Computed values

[ωB97M-V//r²SCAN+rVV10 with a CCSD(T) cluster correction] amorphous SiO2 with 4.1 OH per nm², etch step (*O)3Si(OH) + HF(g) + HF(g) → (*O)2SiF(OH) + *OH + HF(g) (HF breaking the Si-O back bond, with a second HF as the proton's relay), at a site where one Si atom starts bonded to O at 1.60, O at 1.63, O at 1.64, O at 1.64 Å, 1.45 nm² cell (remark: r2SCAN+rVV10 missed its lab check on barriers; one patch of a glass that a learned potential made; one site of one small amorphous model; the surface is metastable, as it has a lower form): activation energy E_a, referenced to the adsorbed state = 1.46 eV
[HSE06-D3(BJ)//r²SCAN+rVV10] β-Si₃N₄(0001) with F and NH coverages of 6.0 and 6.0 nm⁻², respectively, ligand transfer F* + Ga(NMe2)3 → NMe2* + GaF(NMe2)2, which hands NMe2 to a top Si atom (originally bonded to 3 N and 1 F), periodic surface cell, 1.50 nm² in area (remark: r2SCAN+rVV10 missed its lab check on barriers): activation energy E_a, referenced to the adsorbed state = 1.17 eV, energy of the TS referenced to the separated reactants = 0.43 eV, energy barrier of the back reaction from the adsorbed products = 0.81 eV, overall barrier including desorption (largest rise from any state to a later one) = 1.17 eV
[RPBE//r²SCAN+rVV10] otherwise hydrogen-terminated Ge(001) 2x1 surface, reaction F* + H* → HF(g) (recombinative desorption) at neighbouring atoms of two dimers in one row (Ge-F and Ge-H), slab model with a 2.56 nm² lateral cell (remark: r2SCAN+rVV10 missed its lab check on barriers): barrier height = 1.67 eV, reverse barrier height with respect to the products in their adsorbed state = 0.36 eV, overall energy barrier including desorption (largest rise from any state to a later one) = 1.67 eV
[r²SCAN+rVV10] unmodified β-Mo₂N(001) surface, etch step CCl4(g) → CCl3 (on 2 Mo) + Cl (on 2 Mo), where the CCl3 is held only through its Cl, with no bond from its C to the surface (CCl4 breaking its C-Cl bond), periodic surface cell, 1.44 nm² in area (remark: not checked against measurements; no saddle was found; r2SCAN+rVV10's magnetism here may be an artefact; the surface is metastable, as it has a lower form): forward activation energy, relative to the initial state (IS) = 0.00 eV
[ωB97M-V//r²SCAN+rVV10] YF₃ (010), ligand transfer F* + TiCl4 → Cl* + TiFCl3, which hands Cl to a top Y atom (originally bonded to 8 F), periodic surface cell, 1.66 nm² in area (remark: r2SCAN+rVV10 missed its lab check on barriers; a higher saddle may lie on the way; a lower path may exist; the saddle may be that of another motion): activation energy E_a, referenced to the adsorbed state = 0.65 eV, energy of the TS referenced to the separated reactants = -0.41 eV, energy barrier of the back reaction from the adsorbed products = 0.83 eV
[HSE06-D3(BJ)//r²SCAN+rVV10] H-covered InN(000-1), reaction InCH3(g) + H* → InH(CH3)* (insertion in a surface bond) at a surface N atom, H on three top atoms in four, 1.30 nm² cell (remark: not checked against measurements): E_a (relative to the adsorbed state) = 1.76 eV, apparent barrier referenced to separated reactants = 0.24 eV, barrier for the reverse reaction = 1.07 eV
[RPBE//r²SCAN+rVV10] Si₀.₅Ge₀.₅(100)(2×1) with two H per dimer (one on each atom), etch step H2O2(g) → H2O (near the surface, with no covalent bond to it) + O (on the site's neighbour Si and a further Ge), with the surface's Si-Ge parted (the first reaction of H2O2 near the Si-Si back bond of (*Ge)(*GeH)(*Si)SiH), near the site: one Si that starts bonded to Si at 2.36, Si at 2.36, Si at 2.39 and Ge at 2.41 Å, 1.22 nm² cell (remark: r2SCAN+rVV10 missed its lab check on barriers; another bond may react more easily; one random arrangement of the alloy): forward barrier from the adsorbed state = 0.81 eV, ΔE‡ measured from the separated reactants = 0.96 eV, reverse activation barrier = 4.24 eV, ΔE‡_overall (maximum of E_j − E_i with state j after state i) = 0.96 eV
[r²SCAN+rVV10] amorphous Si₂N₂O with surface concentrations [NH₂] = 1.7 nm⁻², [OH] = 3.4 nm⁻² and [NH] = 3.4 nm⁻², etch step (*N)(*O)2SiF + HF(g) → (*O)2SiF2 + *NH (HF breaking the Si-N back bond), initial d(Si–F) = 1.59 Å, d(Si–O) = 1.62 and 1.62 Å, d(Si–N) = 1.70 Å at the reacting Si, cleaved bond 1.70 Å, cell area 1.18 nm² (remark: this method missed its lab check on barriers; its edge-sharing tetrahedra may be unusually reactive; one patch of a glass that a learned potential made; one site of one small amorphous model; the surface is metastable, as it has a lower form): forward barrier from the adsorbed state = 1.47 eV, ΔE‡ measured from the separated reactants = 0.64 eV, ΔE‡_rev (from an intermediate) = 1.49 eV
[HSE06-D3(BJ)//r²SCAN+rVV10] GaN(0001) with H background coverage around the reaction site, reaction N2H4(g) + CH3* → N2H3* + CH4(g) (exchange with a surface group; the molecule's H atom bonds to the surface group's C atom, and the rest of the molecule stays on the surface) at a surface Ga atom, 75% H coverage of the top-layer atoms, H bonded to a neighbouring Ga, lateral cell area 1.05 nm² (remark: not checked against measurements): E_a (relative to the adsorbed state) = 1.56 eV, apparent barrier referenced to separated reactants = -0.72 eV, reverse barrier height with respect to the products in their adsorbed state = 1.08 eV
[RPBE//r²SCAN+rVV10] hydroxylated wurtzite ZnO(10-10), with 3.0 terminal OH, 3.0 bridging OH and 3.0 H2O per nm², etch step *Zn + *OH + HF(g) → *Zn-F + H2O(g) (HF turning OH into H2O), simulation box with 1.34 nm² in-plane area (remark: not checked against measurements): forward barrier from the adsorbed state = 0.29 eV, ΔE‡ measured from the separated reactants = -0.26 eV, energy barrier for the back reaction from the adsorbed product complex = 0.42 eV, overall energy barrier (largest increase from any state to a subsequent one, including desorption) = 0.29 eV
[rev-vdW-DF2//r²SCAN+rVV10] β-phase ZrF₄(1̄11), ligand transfer F* + CCl4 → Cl* + CFCl3, which hands Cl to a top Zr atom (originally bonded to 6 F), periodic surface cell, 1.80 nm² in area (remark: r2SCAN+rVV10 missed its lab check on barriers; a lower path may exist; the saddle may be that of another motion): activation energy E_a, referenced to the adsorbed state = 1.29 eV, energy of the TS referenced to the separated reactants = 0.87 eV, energy barrier of the back reaction from the adsorbed products = 1.11 eV, overall barrier including desorption (largest rise from any state to a later one) = 1.29 eV
[r²SCAN on r²SCAN+rVV10 geometries] Si₂₇C₁₈O₄₅H₅₄ model of porous organosilicate glass (SiCOH) with two methyls for every three silicon atoms, reaction Si-O + H2S → Si-SH + H-O of one molecule with one Si-O bond, reaction at the bond whose TS lies lowest of those examined (remark: barely checked against measurements; the glass is a bond-switching model; probably about 0.2 eV too low, to judge by coupled cluster on molecules): activation energy E_a from the lowest-energy pre-reaction state at the bond = 1.86 eV
[HSE06-D3(BJ)//r²SCAN+rVV10] H-covered AlN(0001)-2×2 with N adatoms, reaction B(C2H5)3(g) + H* → B(C2H5)2* + C2H6(g) (exchange with a surface group; the molecule's C atom bonds to the surface group's H atom, and the rest of the molecule stays on the surface) at a surface N adatom, 1.00 nm² cell (remark: not checked against measurements; a higher saddle may lie on the way): activation energy from an intermediate = 1.41 eV, E(TS) − E(separated reactants) = -0.97 eV, ΔE‡_rev (from an intermediate) = 1.31 eV
[r²SCAN+rVV10] bare Ir(111), reaction Mo(CO)6 → Mo(CO)5* + CO* (dissociative adsorption), 1.02 nm² cell (remark: this method missed its lab check on barriers; no saddle was found): activation energy relative to the initial point of the path = 0.00 eV
[rev-vdW-DF2//r²SCAN+rVV10] otherwise adsorbate-free Si(001)-(2×1), reaction Al(CH3)2* → AlCH3* + CH3* (decomposition of an adsorbed fragment; the group's CH3 moves to a surface Si atom that is three or more bonds from its site, and its Al atom bonds to a surface Si atom that is two bonds from its site) at the two atoms of one dimer (Si-Al(CH3)2 and Si-CH3), slab model with a 2.36 nm² lateral cell (remark: r2SCAN+rVV10 missed its lab check on barriers; a state with two lone dangling bonds may have a lower, spin-polarized form; the reference surface relaxed to a lower form): barrier height = 0.24 eV, barrier for the reverse reaction = 0.95 eV
[RPBE//r²SCAN+rVV10] 2×1-reconstructed clean Si(001) surface at −1.5% biaxial in-plane strain, reaction Sn (adatom) + Si (top layer) → Sn (top layer) + Si (adatom) (an adatom's exchange into the top layer), slab model with a 2.29 nm² lateral cell (remark: not checked against measurements; a bare dimer is flat rather than buckled in some state; a spin crossing wasn't calculated; its electronic state is in doubt): energy barrier from a local minimum to a saddle point, largest along the path = 1.23 eV
[r²SCAN+rVV10] bare GaP(110), etch step *GaCl + HCl(g) → *GaCl-Cl + H (on 1 P), where Cl is shared with Ga (HCl splitting its H-Cl bond; once the site has reacted with 1 HCl), 1.25 nm² cell (remark: not checked against measurements; a higher saddle may lie on the way; the saddle covers only a later part of the step): forward activation energy, relative to the initial state (IS) = 1.09 eV, energy of the TS referenced to the separated reactants = -0.54 eV
[RPBE//r²SCAN+rVV10] hydroxylated monoclinic ZrO₂(1̄11) with 4.5 bridging OH/nm², reaction (O)2Zr(NEtMe)2* + H2O → (O)2Zr(NEtMe)(OH)* + HNEtMe (co-reactant's ligand exchange; following O-H* + Zr(NEtMe)4 → O-Zr(NEtMe)3* + HNEtMe and then O-H* + O-Zr(NEtMe)3* → (O)2Zr(NEtMe)2* + HNEtMe; the grafted Zr is bonded to four O of the surface), slab model with a 1.33 nm² lateral cell (remark: r2SCAN+rVV10 missed its lab check on barriers; the reference surface relaxed to a lower form): energy barrier from a local minimum to a saddle point, largest along the path = 0.35 eV
[HSE06-D3(BJ)//r²SCAN+rVV10] hydroxylated bixbyite In2O3(111), with 3.4 bridging OH per nm², reaction OH* + H2O2 → OOH* + H2O (surface group's replacement), 1.78 nm² cell (remark: not checked against measurements; a higher saddle may lie on the way; the barrier may be largely the molecule's release from another site; the saddle may be that of another motion): energy barrier from a local minimum to a saddle point, largest along the path = 0.44 eV, apparent barrier referenced to separated reactants = -0.97 eV, backward barrier from an intermediate = 0.07 eV, overall energy barrier including desorption (largest rise from any state to a later one) = 1.09 eV
[rev-vdW-DF2//r²SCAN+rVV10] 4H-SiC(112̄0) (rest of the surface covered with H), reaction GeH4(g) → GeH3* + H* (dissociative adsorption; GeH3 goes to the C atom and H to the Si atom) at two bonded surface atoms (bare Si and bare C), simulation box cross-sectional area: 1.07 nm2 (remark: r2SCAN+rVV10 missed its lab check on barriers): forward barrier from the adsorbed state = 0.27 eV, E(TS) − E(separated reactants) = -0.10 eV, activation energy of the backward reaction = 2.26 eV, largest energy rise from any state to any later state along the reaction coordinate = 0.27 eV
[ωB97M-V//r²SCAN+rVV10] β-phase Ga₂O₃(010) surface after hydroxylation, with areal densities of 5.8 nm⁻² for terminal OH and 5.8 nm⁻² for bridging OH, reaction OH* + NH3 → NH2* + H2O (surface group's replacement), slab model with a 1.37 nm² lateral cell (remark: not checked against measurements; the barrier may be largely the molecule's release from another site): E_a (relative to the adsorbed state) = 1.19 eV, apparent barrier referenced to separated reactants = 0.05 eV, reverse barrier height with respect to the products in their adsorbed state = 0.28 eV, overall energy barrier including desorption (largest rise from any state to a later one) = 1.47 eV
[rev-vdW-DF2//r²SCAN+rVV10] monoclinic-phase WO₃(001) with no adsorbates, reaction H2O → OH* + H* (dissociative adsorption), slab model with a 1.08 nm² lateral cell (remark: r2SCAN+rVV10 missed its lab check on barriers): E_a (relative to the adsorbed state) = 1.19 eV, apparent barrier referenced to separated reactants = 0.13 eV, barrier for the reverse reaction = 0.03 eV, overall barrier height, largest energy difference between any state and a later, higher one = 1.19 eV
[r²SCAN on r²SCAN+rVV10 geometries] amorphous SnO2, reaction Sn-O + H2O → Sn-OH + H-O of one molecule with one Sn-O bond, at the bond with the lowest transition state found (remark: barely checked against measurements; a learned potential made the glass; probably about 0.2 eV too low, to judge by coupled cluster on molecules; the search is unsure in glasses with a metal; the molecule may have easier ways to react; the attacked bond doesn't fully break): activation energy E_a from the lowest-energy pre-reaction state at the bond = 0.03 eV
[HSE06-D3(BJ)//r²SCAN+rVV10] (2×1) phase of H-covered Ge(001), reaction BCl3(g) + H* → BCl2* + HCl(g) (exchange with a surface group; the two bonds swap partners) at a surface Sn atom next to Ge, slab model with a 2.56 nm² lateral cell (remark: not checked against measurements): E_a (relative to the adsorbed state) = 1.50 eV, apparent barrier referenced to separated reactants = 0.97 eV, reverse barrier height with respect to the products in their adsorbed state = 0.76 eV, overall energy barrier including desorption (largest rise from any state to a later one) = 1.50 eV
[rev-vdW-DF2//r²SCAN+rVV10] bare monoclinic HfO2(-111), etch step *HfF + HF(g) → *HfF-F + H (on 1 O), where F is shared with Hf (HF splitting its H-F bond; once the site has reacted with 1 HF), 1.31 nm² cell (remark: not checked against measurements; a higher saddle may lie on the way; the saddle covers only a later part of the step): forward activation energy, relative to the initial state (IS) = 0.09 eV, energy of the TS referenced to the separated reactants = -1.20 eV
[r²SCAN+rVV10] hydrogenated a-Si containing 10 atomic percent hydrogen (represented by H₁₂Si₁₀₈), reaction Si-H + H2S → Si-SH + H2 of one molecule with one Si-H bond, one 1.49 Å site chosen for a low transition-state energy, attacked Si having 1 H and 3 Si nearest neighbours, leaving H having 1 Si (remark: barely checked against measurements; a learned potential made the glass; other bonds change too; probably about 0.2 eV too low, to judge by coupled cluster on molecules): activation energy E_a from the lowest-energy pre-reaction state at the bond = 1.73 eV
[rev-vdW-DF2 on r²SCAN+rVV10 geometries] amorphous SiOₓ with x = 1.5 (modelled as Si44O66), reaction Si-O + HCl → Si-Cl + H-O of one molecule with one Si-O bond, at the bond with the lowest transition state found (remark: barely checked against measurements; the glass is a bond-switching model; probably about 0.2 eV too low, to judge by coupled cluster on molecules): activation energy E_a from the lowest-energy pre-reaction state at the bond = 0.57 eV
[rev-vdW-DF2//r²SCAN+rVV10] otherwise clean GaAs(001)-β2(2×4) surface, reaction Ga(C2H5)2* → GaC2H5* + H* + C2H4(g) (β-hydride elimination; the group's β H atom goes to a surface As atom that is two bonds from its site) at a threefold atom at the trench's edge and the dimer atom that it bears (Ga-H and As-Ga(C2H5)2), slab model with a 2.55 nm² lateral cell (remark: not checked against measurements): activation energy relative to the initial point of the path = 2.11 eV, reverse barrier height with respect to the products in their adsorbed state = 0.41 eV, overall energy barrier including desorption (largest rise from any state to a later one) = 2.11 eV
[ωB97M-V//r²SCAN+rVV10] amorphous HfF4, ligand transfer F* + HCOOH → HCOO* + HF, which hands HCOO to a top Hf atom (originally bonded to 6 F), 1.39 nm² cell (remark: r2SCAN+rVV10 missed its lab check on barriers; a lower path may exist; one site of one small amorphous model): activation energy E_a, referenced to the adsorbed state = 1.95 eV, energy of the TS referenced to the separated reactants = 0.34 eV, backward barrier from an intermediate = 0.91 eV
[HSE06-D3(BJ)//r²SCAN+rVV10] otherwise bare AlAs(110), reaction H2(g) + Cl* → H* + HCl(g) (exchange with a surface group; the molecule's H atom bonds to the surface group's Cl atom, and the rest of the molecule stays on the surface) at a surface Al atom, H on an adjacent As, 1.36 nm² surface cell (remark: not checked against measurements; the products lie above the transition state; the saddle covers only part of the step): E_a (relative to the adsorbed state) = 0.91 eV, apparent barrier referenced to separated reactants = 0.71 eV, overall energy barrier including desorption (largest rise from any state to a later one) = 1.77 eV
[rev-vdW-DF2//r²SCAN+rVV10] bare Cu(111), reaction NMe2* → MeN=CH2* + H* (ligand's decomposition on a metal; following HNMe2 → NMe2* + H), 0.88 nm² cell: barrier height = 1.00 eV, barrier for the reverse reaction = 0.84 eV
[ωB97M-V//r²SCAN+rVV10] α-AlF₃(011̄2) plus one AlF₃ unit, ligand transfer F* + Hhfac → hfac* + HF, which hands hfac to the added Al atom (originally bonded to 5 F), periodic surface cell, 1.92 nm² in area (remark: r2SCAN+rVV10 missed its lab check on barriers; a higher saddle may lie on the way; a lower path may exist; the barrier may be largely the molecule's release from another site): activation energy E_a, referenced to the adsorbed state = 2.11 eV, energy of the TS referenced to the separated reactants = 0.34 eV, energy barrier of the back reaction from the adsorbed products = 0.16 eV